crystal & space group & functional & remark & formation enthalpy [eV atom⁻¹] \\
\hline
AlB5N3P3 & P3m1 & rev-vdW-DF2 & - & -0.34 \\
orthorhombic Ba3 O9 Sn1 Ti2 & #65 & PBE & - & -2.76 \\
HfVN2 & P-6m2 & PBE & - & -1.17 \\
monoclinic ordered Ga0.5Al0.5Sb & #12 & revPBE & doubtful: it includes the strain energy of another functional's geometry & 0.05 \\
cubic Ag1 Cs2 F6 Ti1 & #225 & PBE & - & -2.68 \\
Tl2ZnSiS4 & C2/m & PBE & - & -0.43 \\
tetragonal Bi1 Nb1 O6 Sr2 & #123 & r2SCAN & - & -2.50 \\
SrZnOTe & Cmcm & PBE & doubtful: it includes the strain energy of another functional's geometry & -1.35 \\